Simulation summary

Al(N(CH₃)₂)Cl₂ on the Al-terminated Ni₂Al₃(101̄1) surface by detailed balance with unit sticking on rev-vdW-DF2 (remark: this method missed its lab check on binding energies) → log10 of the rate constant for desorption in s⁻¹ at 200 °C -11.7, log10 of the rate constant for desorption in s⁻¹ at 300 °C -6.5, log10 of the rate constant for desorption in s⁻¹ at 400 °C -2.9